Computed values

Mn2Pd6Cu [P42/mnm, tetragonal] was studied in r2SCAN, where its unscreened plasma frequency equals 3.93 eV, its rms band velocity at the Fermi level equals 5.29 ×10⁵ m/s, its product of electrical resistivity ρ and carrier mean free path λ equals 19.7 ×10⁻¹⁶ Ω m², its minimum plasma energy ħω_p equals 3.32 eV, its ωp,max equals 4.21 eV and its figure of merit ρλ along the optimal transport axis equals 17.5 ×10⁻¹⁶ Ω m². Within r2SCAN, Mg5Cu3 [P4/mmm, tetragonal] is found to have an unscreened plasma frequency of 7.34 eV, an rms band velocity at the Fermi level of 11.6 ×10⁵ m/s, a product of electrical resistivity ρ and carrier mean free path λ of 10.9 ×10⁻¹⁶ Ω m², a minimum plasma energy ħω_p of 6.99 eV, an ωp,max of 7.51 eV and a figure of merit ρλ along the optimal transport axis of 10.2 ×10⁻¹⁶ Ω m². Within r2SCAN, Ba4ZnSi3 [Pmm2, orthorhombic] is found to have an unscreened plasma frequency of 1.48 eV, an rms band velocity at the Fermi level of 3.34 ×10⁵ m/s, a product of electrical resistivity ρ and carrier mean free path λ of 87.0 ×10⁻¹⁶ Ω m², a minimum plasma energy ħω_p of 0.53 eV, an ωp,max of 2.18 eV and a figure of merit ρλ along the optimal transport axis of 47.2 ×10⁻¹⁶ Ω m². Within r2SCAN, CrFe2B4 [Immm, orthorhombic] is found to have an unscreened plasma frequency of 2.86 eV, an rms band velocity at the Fermi level of 2.92 ×10⁵ m/s, a product of electrical resistivity ρ and carrier mean free path λ of 19.4 ×10⁻¹⁶ Ω m², a minimum plasma energy ħω_p of 2.26 eV, an ωp,max of 3.46 eV and a figure of merit ρλ along the optimal transport axis of 13.5 ×10⁻¹⁶ Ω m². Within r2SCAN, Sc2Pt5Ga [Pbam, orthorhombic] is found to have an unscreened plasma frequency of 2.92 eV, an rms band velocity at the Fermi level of 3.10 ×10⁵ m/s, a product of electrical resistivity ρ and carrier mean free path λ of 20.8 ×10⁻¹⁶ Ω m², a minimum plasma energy ħω_p of 2.82 eV, an ωp,max of 3.06 eV and a figure of merit ρλ along the optimal transport axis of 20.5 ×10⁻¹⁶ Ω m². BaAu2InSe4 [I222] was studied in r²SCAN+rVV10, where its unscreened plasma frequency equals 2.17 eV, its rms band velocity at the Fermi level equals 3.94 ×10⁵ m/s, its product of electrical resistivity ρ and carrier mean free path λ equals 45.2 ×10⁻¹⁶ Ω m², its minimum plasma energy ħω_p equals 1.89 eV, its ωp,max equals 2.36 eV and its figure of merit ρλ along the optimal transport axis equals 41.3 ×10⁻¹⁶ Ω m². Within r2SCAN, Y2RuAl3 [P63/mmc, hexagonal] is found to have an unscreened plasma frequency of 2.43 eV, an rms band velocity at the Fermi level of 2.98 ×10⁵ m/s, a product of electrical resistivity ρ and carrier mean free path λ of 26.6 ×10⁻¹⁶ Ω m², a minimum plasma energy ħω_p of 2.03 eV, an ωp,max of 2.61 eV and a figure of merit ρλ along the optimal transport axis of 23.5 ×10⁻¹⁶ Ω m². Within r2SCAN, Sr2AgIn7 [P-4m2, tetragonal] is found to have an unscreened plasma frequency of 4.24 eV, an rms band velocity at the Fermi level of 8.66 ×10⁵ m/s, a product of electrical resistivity ρ and carrier mean free path λ of 24.6 ×10⁻¹⁶ Ω m², a minimum plasma energy ħω_p of 2.05 eV, an ωp,max of 4.98 eV and a figure of merit ρλ along the optimal transport axis of 18.1 ×10⁻¹⁶ Ω m². LaCr4N4 [I4/m, tetragonal] was studied in r2SCAN, where its unscreened plasma frequency equals 2.59 eV, its rms band velocity at the Fermi level equals 4.00 ×10⁵ m/s, its product of electrical resistivity ρ and carrier mean free path λ equals 29.4 ×10⁻¹⁶ Ω m², its minimum plasma energy ħω_p equals 0.80 eV, its ωp,max equals 4.34 eV and its figure of merit ρλ along the optimal transport axis equals 10.5 ×10⁻¹⁶ Ω m². Within r2SCAN, Ti5Sn3As [P63/mcm, hexagonal] is found to have an unscreened plasma frequency of 2.37 eV, an rms band velocity at the Fermi level of 2.82 ×10⁵ m/s, a product of electrical resistivity ρ and carrier mean free path λ of 25.7 ×10⁻¹⁶ Ω m², a minimum plasma energy ħω_p of 1.98 eV, an ωp,max of 2.99 eV and a figure of merit ρλ along the optimal transport axis of 16.7 ×10⁻¹⁶ Ω m². FeIr3Al2 [P4/mmm, tetragonal] was studied in r2SCAN, where its unscreened plasma frequency equals 4.34 eV, its rms band velocity at the Fermi level equals 6.63 ×10⁵ m/s, its product of electrical resistivity ρ and carrier mean free path λ equals 20.7 ×10⁻¹⁶ Ω m², its minimum plasma energy ħω_p equals 3.03 eV, its ωp,max equals 4.87 eV and its figure of merit ρλ along the optimal transport axis equals 15.9 ×10⁻¹⁶ Ω m². SrPd6Cu6 [Immm] was studied in r2SCAN, where its unscreened plasma frequency equals 4.08 eV, its rms band velocity at the Fermi level equals 5.48 ×10⁵ m/s, its product of electrical resistivity ρ and carrier mean free path λ equals 17.6 ×10⁻¹⁶ Ω m², its minimum plasma energy ħω_p equals 3.93 eV, its ωp,max equals 4.31 eV and its figure of merit ρλ along the optimal transport axis equals 16.0 ×10⁻¹⁶ Ω m². Y8SnGe3Te4 [R-3m, rhombohedral] was studied in r²SCAN+rVV10, where its unscreened plasma frequency equals 1.32 eV, its rms band velocity at the Fermi level equals 4.02 ×10⁵ m/s, its product of electrical resistivity ρ and carrier mean free path λ equals 121 ×10⁻¹⁶ Ω m², its minimum plasma energy ħω_p equals 1.30 eV, its ωp,max equals 1.35 eV and its figure of merit ρλ along the optimal transport axis equals 117 ×10⁻¹⁶ Ω m². Within r²SCAN+rVV10, Ba3Au4As4 [C2/m, monoclinic] is found to have an unscreened plasma frequency of 1.78 eV, an rms band velocity at the Fermi level of 4.49 ×10⁵ m/s, a product of electrical resistivity ρ and carrier mean free path λ of 78.0 ×10⁻¹⁶ Ω m², a minimum plasma energy ħω_p of 1.43 eV, an ωp,max of 1.99 eV and a figure of merit ρλ along the optimal transport axis of 61.7 ×10⁻¹⁶ Ω m². Within r2SCAN, Sc4IrSb [P21/m, monoclinic] is found to have an unscreened plasma frequency of 2.01 eV, an rms band velocity at the Fermi level of 2.06 ×10⁵ m/s, a product of electrical resistivity ρ and carrier mean free path λ of 26.8 ×10⁻¹⁶ Ω m², a minimum plasma energy ħω_p of 1.55 eV, an ωp,max of 2.37 eV and a figure of merit ρλ along the optimal transport axis of 18.9 ×10⁻¹⁶ Ω m². MgZrGaAl [Pmmm, orthorhombic] was studied in r2SCAN, where its unscreened plasma frequency equals 5.12 eV, its rms band velocity at the Fermi level equals 8.38 ×10⁵ m/s, its product of electrical resistivity ρ and carrier mean free path λ equals 16.8 ×10⁻¹⁶ Ω m², its minimum plasma energy ħω_p equals 4.84 eV, its ωp,max equals 5.37 eV and its figure of merit ρλ along the optimal transport axis equals 15.8 ×10⁻¹⁶ Ω m².